Calculated properties

Crystal & Symmetry & Case & Theory & Remark & Substitution energy [eV] \\
\hline
Al$_4$TeSe$_2$S & P3m1 & germanium dopant on an aluminum site (site 4 of 4), at a (0001) biaxial strain of +0.75% (ordered structure's axes), site fraction 1/16 & MACE-MPA-0+D3(BJ) (machine-learned potential) & - & 0.97 \\
hexagonal pentatantalum trisilicide & - & niobium dopant on a tantalum site (8-fold site), site fraction 1/20 & PBEsol & - & -0.17 \\
RbKAl$_2$F$_8$ & Cmmm & germanium dopant on an aluminum site, site fraction 1/4 & PBEsol & doubtful & 6.62 \\
MgPd$_5$P & P4/mmm & cadmium dopant on a magnesium site, site fraction 1/4 & LDA & doubtful: it includes the strain energy of another functional's geometry & 1.05 \\
YTh$_3$P$_8$ & Pm & arsenic dopant on a phosphorus site (site 7 of 8), site fraction 1/16 & PBEsol & - & 0.13 \\
Ga3AsSb2 & I-4m2 & Si substituting for As, 1 in 5 & PBE+D3 & - & 1.05 \\
layered hexagonal AlN & P63/mmc & Si substituting for Al, 1 in 16 & PBEsol & - & 3.12 \\
PdPtSTe & R3m & Sb substituting for S, 1 in 7 & rev-vdW-DF2 & - & -0.06 \\